Calculated properties

crystal	case	method	remark	result
bare cubic TaN(100), distorted	reaction Ru(acac)3 → Ru(acac)2* + acac* (Ru(acac)3 = tris(acetylacetonato)ruthenium), 1.54 nm² cell, gas at 10 Pa	transition-state theory on rev-vdW-DF2//r2SCAN+rVV10	this method missed its lab check on sticking probabilities; a structure isn't fully relaxed; from a constrained structure, not a true saddle; its electronic state is in doubt; the ideal slab's distortion is peculiar to this cell; with estimated vibrations	log10 of the reaction probability per collision (250 °C) 0.0
clean Ru(0001)	reaction Ni(dmap)2 → C10H23N2NiO2* + H* (by C-H scission; Ni(dmap)2 = bis(1-dimethylamino-2-propoxo)nickel), 1.57 nm² slab cell, gas phase at 10 Pa	transition-state theory on optB88-vdW//r2SCAN+rVV10	r2SCAN+rVV10 missed its lab check on sticking probabilities; with estimated vibrations	log10 of the reaction probability per collision (250 °C) 0.0
clean Mo(110)	reaction [C6H5N]H* + Si(NCO)4 → [C6H5N]Si(NCO)3* + HNCO at a full inhibitor layer of aniline (bound by aniline → C6H6N* + ½ H2; 2.6 per nm²), 1.54 nm² slab cell, gas phase at 10 Pa	transition-state theory on rev-vdW-DF2//r2SCAN+rVV10	not checked against measurements; a higher saddle may lie on the way; no saddle was found; the products lie above the transition state; with estimated vibrations	log10 of the reaction probability per collision (250 °C) -13.8
hydroxylated hexagonal La2O3(0001) slab with a surface OH concentration of 10.0 nm⁻²	reaction MoCl5 → MoCl4* + Cl* at a full inhibitor layer of aniline (bound by aniline + OH* → C6H6N* + H2O; 3.3 per nm²), less one molecule per cell,, 1.20 nm² slab cell, gas phase at 10 Pa	transition-state theory on optB88-vdW//r2SCAN+rVV10	not checked against measurements; a surface atom is drawn up, over an unknown barrier; from a constrained structure, not a true saddle; other bonds change too; the slab has a lower form; the surface has many forms, and lower ones may exist; with estimated vibrations	log10 of the reaction probability per collision (400 °C) 0.0
amino-functionalized HfO2(001) (monoclinic phase, μ-NH2 coverage 3.8/nm², μ-OH coverage 3.8/nm²)	reaction [C6H6N]* + HfCl4 → Cl* + [C6H6N]HfCl3 at a full inhibitor layer of aniline (bound by aniline + NH2* → C6H6N* + NH3; 3.8 per nm²), 1.06 nm² slab cell, gas phase at 10 Pa	transition-state theory on ωB97M-V//r2SCAN+rVV10	not checked against measurements; no saddle was found; the products lie above the transition state; the slab has a lower form; with estimated vibrations	log10 of the reaction probability per collision (250 °C) -9.3
pristine NiAl(110)	reaction [C4H9S]* + MoCl5 → Cl* + [C4H9S]MoCl4 at a full inhibitor layer of butanethiol (bound by BuSH → C4H9S* + ½ H2; 6.5 per nm²), 0.92 nm² slab cell, gas phase at 10 Pa	transition-state theory on r2SCAN+rVV10	not checked against measurements; an inhibitor lifts off the surface, over an unknown barrier; from a constrained structure, not a true saddle; includes a rearrangement of the surface; the top is only an upper limit; the top may be a constrained point on the way into the layer; with estimated vibrations	log10 of the reaction probability per collision (400 °C) -13.9
bare Co(0001)	reaction MoCl5 → MoCl4* + Cl* at a full inhibitor layer of butylphosphonic acid (bound by BuPO3H2 → PC4H10O3* + ½ H2; 5.4 per nm²), 1.47 nm² cell, gas at 10 Pa	transition-state theory on r2SCAN+rVV10	not checked against measurements; a surface atom is drawn up, over an unknown barrier; an upper limit; from a constrained structure, not a true saddle; the true top may be higher; with estimated vibrations	log10 of the reaction probability per collision (400 °C) -21.8
amorphous Al2O3 surface with an OH density of 7.2 nm⁻²	reaction [C6H5FN]* + MoCl5 → Cl* + [C6H5FN]MoCl4 at a full inhibitor layer of FC6H4NH2 (bound by FC6H4NH2 + OH* → C6H5NF* + H2O; 3.6 per nm²), 1.11 nm² slab cell, gas phase at 10 Pa	transition-state theory on rev-vdW-DF2//r2SCAN+rVV10	not checked against measurements; from a constrained structure, not a true saddle; one patch of a glass that a learned potential made; the constraint may raise the top; the slab has a lower form; with estimated vibrations	log10 of the reaction probability per collision (400 °C) -13.2
pristine TiN(100)	reaction [C8H17S]* + Ru(tmm)(CO)3 → [C8H17S]Ru(tmm)(CO)2* + CO (Ru(tmm)(CO)3 = tricarbonyl(trimethylenemethane)ruthenium) at a full inhibitor layer of 1-octanethiol (bound by OctSH → C8H17S* + ½ H2; 5.6 per nm²), less one molecule per cell,, 1.78 nm² slab cell, gas phase at 10 Pa	transition-state theory on optB88-vdW//r2SCAN+rVV10	not checked against measurements; from a constrained structure, not a true saddle; the reference layer relaxed to a lower form; with estimated vibrations	log10 of the reaction probability per collision (250 °C) -33.5
Mo native oxide, modeled as a-MoO3 with 4.1 OH/nm²	reaction O-H* + Ru(EtCp)2 → O-Ru(EtCp)* + EtCpH (Ru(EtCp)2 = bis(ethylcyclopentadienyl)ruthenium) at a full inhibitor layer of pyridine (bound by pyridine → C5H4N* + H*; 2.0 per nm²), 1.46 nm² slab cell, gas phase at 10 Pa	transition-state theory on HSE06-D3(BJ)//r2SCAN+rVV10	not checked against measurements; a higher saddle may lie on the way; no saddle was found; one patch of a glass that a learned potential made; the products lie above the transition state; with estimated vibrations	log10 of the reaction probability per collision (250 °C) -16.5
clean W(110)	reaction Mo(CO)6 → Mo(CO)5* + CO* at a full inhibitor layer of trimethoxy(phenyl)silane (bound by SiPh(OMe)3 → SiC9H13O3* + ½ H2; 1.3 per nm²), less one molecule per cell,, 1.48 nm² slab cell, gas phase at 10 Pa	transition-state theory on rev-vdW-DF2//r2SCAN+rVV10	not checked against measurements; an upper limit; with estimated vibrations	log10 of the reaction probability per collision (250 °C) 0.0
amorphous SiO2 with 4.1 OH per nm²	reaction O-H* + Cu(dmap)2 → O-Cu(dmap)* + Hdmap (Cu(dmap)2 = bis(1-dimethylamino-2-propoxo)copper), 1.45 nm² cell, gas at 10 Pa	transition-state theory on r2SCAN+rVV10	this method missed its lab check on sticking probabilities; no saddle was found; one patch of a glass that a learned potential made; the slab has a lower form	log10 of the reaction probability per collision (250 °C) 0.0
clean Cu(110)	reaction MoO2Cl2 → MoO2Cl* + Cl* at a full inhibitor layer of aniline (bound by aniline → C6H6N* + ½ H2; 3.7 per nm²), less one molecule per cell,, 1.08 nm² slab cell, gas phase at 10 Pa	transition-state theory on optB88-vdW//r2SCAN+rVV10	not checked against measurements; an upper limit; with estimated vibrations	log10 of the reaction probability per collision (400 °C) -0.1
amorphous Ta2O5 with 4.7 OH per nm², carrying the product of Ru(PhEt)(Et-chd) → RuC8H12* + C8H10* (and then C8H10 leaves to the gas)	reaction Ru(Et-chd)* + H2 → Ru(H2)* + Et-chd (with the co-reactant's H-H bond parted), 1.27 nm² slab cell, gas phase at 10 Pa	transition-state theory on rev-vdW-DF2//r2SCAN+rVV10	not checked against measurements; a barrierless path may exist; a higher saddle may lie on the way; a lower path may exist; one patch of a glass that a learned potential made; the precursor's own reaction is doubtful; the slab has a lower form	log10 of the reaction probability per collision (250 °C) -15.3
hydroxylated monoclinic ZrO2(-111), with 4.5 bridging OH per nm², carrying the product of O-H* + Mo(NMe2)4 → O-Mo(NMe2)3* + HNMe2	reaction Mo(NMe2)3* + H2 → MoH(NMe2)2* + HNMe2 (with further changes of bonds), 1.33 nm² cell, gas at 10 Pa	transition-state theory on HSE06-D3(BJ)//r2SCAN+rVV10	not checked against measurements; a barrierless path may exist; the precursor's own reaction is doubtful	log10 of the reaction probability per collision (250 °C) -9.8
2×1 reconstruction of Si(100) with one NH2 and one H coadsorbed on each dimer and NH2 at the same end of every dimer in a row	reaction N-H* + MoCl5 → N-MoCl4* + HCl, 1.18 nm² slab cell, gas phase at 10 Pa	transition-state theory on HSE06-D3(BJ)//r2SCAN+rVV10	r2SCAN+rVV10 missed its lab check on sticking probabilities; a higher saddle may lie on the way; the saddle covers only part of the step; the saddle may be that of another motion	log10 of the reaction probability per collision (250 °C) 0.0
clean Pt(111)	reaction Hf(NMe2)4 → C8H23HfN4* + H* (by C-H scission; Hf(NMe2)4 = tetrakis(dimethylamido)hafnium) at a full inhibitor layer of pyridine (bound by pyridine → C5H4N* + ½ H2; 4.2 per nm²), 1.67 nm² slab cell, gas phase at 10 Pa	transition-state theory on rev-vdW-DF2//r2SCAN+rVV10	not checked against measurements; no saddle was found; the inhibitors move aside, over an unknown barrier; the products lie above the transition state; with estimated vibrations	log10 of the reaction probability per collision (250 °C) -18.9
4H-SiC(0001) surface with each outermost Si atom capped by a single H	reaction Mo(PhEt)2 → Mo(PhEt)* + PhEt (Mo(PhEt)2 = bis(ethylbenzene)molybdenum), 0.98 nm² slab cell, gas phase at 10 Pa	transition-state theory on HSE06-D3(BJ)//r2SCAN+rVV10	r2SCAN+rVV10 missed its lab check on sticking probabilities; a lower path may exist; a structure isn't fully relaxed; on the hexagonally stacked one of this polytype's two terraces	log10 of the reaction probability per collision (250 °C) -17.3
hydroxylated (0001) surface of wurtzite ZnO with 5.6 bridging OH groups per nm²	reaction [C6H5N]H* + MoCl5 → [C6H5N]MoCl4* + HCl at a full inhibitor layer of aniline (bound by aniline + OH* → C6H6N* + H2O; 4.9 per nm²), 1.44 nm² slab cell, gas phase at 10 Pa	transition-state theory on rev-vdW-DF2//r2SCAN+rVV10	not checked against measurements; from a constrained structure, not a true saddle; the polar slab has an unscreened field; with estimated vibrations	log10 of the reaction probability per collision (400 °C) -32.7
disordered RuO2/Ru(0001) with 3.8 OH nm⁻², a stand-in for ruthenium's native oxide	reaction O-H* + MoO2Br2 → O-MoO2Br* + HBr, 1.57 nm² slab cell, gas phase at 10 Pa	transition-state theory on r2SCAN+rVV10	this method missed its lab check on sticking probabilities; one patch of a glass that a learned potential made	log10 of the reaction probability per collision (250 °C) 0.0